Computed values

Task: estimate the HSE06 result for CuB2S4O16 in No. 2.
Answer: optical permittivity ε_opt 2.45, refractive index 1.57, optical birefringence 0.070, sub-bandgap reflectance 0.049 and electronic polarizability volume 21.3 Å³ per formula unit

Q: What does r²SCAN+rVV10 and HSE06 give for NbP2Se6 in No. 1?
A: The optical permittivity ε_opt is 8.39, the ε_ionic is 4.57, the refractive index is 2.90, the optical birefringence is 0.656, the sub-bandgap reflectance is 0.237 and the electronic polarizability volume is 39.2 Å³ per formula unit.

Task: estimate the r²SCAN+U and HSE06 result for Na3Mn2SbO6 in No. 12.
Answer: optical permittivity ε_opt 3.29, ε_ionic 6.95, refractive index 1.81, optical birefringence 0.182, sub-bandgap reflectance 0.084 and electronic polarizability volume 14.5 Å³ per formula unit

Q: What does r2SCAN give for CsCuO2 in No. 63?
A: The optical permittivity ε_opt is 3.65, the ε_ionic is 3.23, the refractive index is 1.91, the optical birefringence is 0.745, the sub-bandgap reflectance is 0.098 and the electronic polarizability volume is 9.82 Å³ per formula unit.

Q: What does HSE06 give for PtInF6 in No. 2?
A: The optical permittivity ε_opt is 2.69, the refractive index is 1.64, the optical birefringence is 0.073, the sub-bandgap reflectance is 0.059 and the electronic polarizability volume is 9.53 Å³ per formula unit.

Task: estimate the r2SCAN result for BiMgVO5 in No. 14.
Answer: optical permittivity ε_opt 4.13, ε_ionic 11.3, refractive index 2.03, optical birefringence 0.250, sub-bandgap reflectance 0.116 and electronic polarizability volume 13.6 Å³ per formula unit

Q: What does r²SCAN+rVV10 and PBEsol+U give for Bi4MnSe7 in No. 12 (remark: has imaginary modes)?
A: The optical permittivity ε_opt is 17.9, the refractive index is 4.23, the optical birefringence is 0.692, the sub-bandgap reflectance is 0.381, the electronic polarizability volume is 66.7 Å³ per formula unit and the maximum polar LO phonon wavenumber is 229 cm⁻¹.

Q: What does HSE06 give for MnRh2S4 in Fd-3m?
A: The optical permittivity ε_opt is 9.84, the refractive index is 3.14, the optical birefringence is 0.000, the sub-bandgap reflectance is 0.267 and the electronic polarizability volume is 22.4 Å³ per formula unit.